Formula; Space group; Case; Method; Remark; Result
SrCa2Se3; P-3m1, #164; vacant strontium site (Va_Sr); r²SCAN+rVV10 with HSE06 band edges; -; PL band width W(300 K) for electron capture by the -1 state 0.38 eV
Y2MoO3(SeO3)3; P-1, #2; antisite molybdenum on the yttrium sublattice (Mo_Y), site 2i at 0.2 0.18 0.17; r²SCAN with HSE06 band edges; -; PL band width W(300 K) for electron capture by the +2 state 0.58 eV
Zn4P6N12S; I-43m, #217; neodymium substitutional on zinc (Nd_Zn); r²SCAN with HSE06 band edges; -; spectral width of the emission at T = 300 K (h⁺ capture, initial q = 0) 0.61 eV
Sr3B2S6; C2/c, #15; neodymium substitutional on strontium (Nd_Sr), site 8f at 0.16 0.49 0.59; r²SCAN with HSE06 band edges; further charges may be stable; spectral width of the emission at T = 300 K (h⁺ capture, initial q = 0) 0.34 eV